- MgHgS2 (Pna21), (010) surface, 4.1 Å film: GGA-PBEsol ionization energy 6.23 eV
- ScVF6 (Fm-3m, #225): r²SCAN+rVV10 (remark: doubtful: the cells may be in different spin or electronic states, so their differences needn't come from the stated change) density of states within about 0.4 eV of the Fermi level 0.500 states/eV per atom
- K2AcLaS4 (P2/m), Zr substituting for La, 1 in 4: GGA-PBEsol (remark: doubtful: the moment doesn't fit the electron count, so bands are partly filled on this k-mesh) calculated widest gap near the Fermi level 2.258 eV, calculated gap between filled and empty levels 0.000 eV
- Au5Ag5Sn2 (C2/m, #12), In on the Sn site (In(Sn)), 1 in 6: r²SCAN substitution energy -0.42 eV
- Mg2CdS3 (Fdd2, #43), (010) face, 6.0 Å film: r²SCAN ionization energy 6.30 eV
- Ni2Cu3Al3 (P-62m, #189): MACE-MPA-0 (machine-learned potential) volume 12.6 Å³ per atom
- Na5AsO4Te (P4/nmm, #129): HISS electron effective mass 0.37 electron masses
- Zr3MoRu2Si3 (Amm2): MACE-MPA-0 (machine-learned potential) bulk modulus 195 GPa
- VAgAl2 (P4/mmm): GGA-PBEsol lowest optical phonon at the zone centre (negative if imaginary) 82.68 cm⁻¹
- VAu3 (Pm-3m, #221): HSEsol spin polarisation near the Fermi level 7.73 %, largest spin moment on one atom 2.739 μB
- BaSn2Te3 (C2/m, #12): r²SCAN volume 36.3 Å³ per atom
- In3TaO4 (Imm2, #44): vdW-DF-C09 (remark: doubtful: it relaxed to a cell whose proportions differ from the given one's by over 8%) electron effective mass 0.40 electron masses
- pyrophyllite dehydroxylate (Al2Si4O11), free-standing 2D crystal, 1 layer: HSE06+D3 electron affinity 1.85 eV
- Ca3LaAl8 (R3m), neutral Al vacancy (site 2 of 4), 48-atom cell: HSE density of states within about 0.4 eV of the Fermi level 0.429 states/eV per atom
- Sr2CaRuO6 (P21/c, #14), Bi on the Ru site (Bi(Ru)), 1 in 4: DFT-LDA (remark: doubtful: it includes the strain energy of another functional's geometry) substitution energy 1.74 eV
- CaIn2TeS3 (C2, #5): r²SCAN formation energy -1.04 eV per atom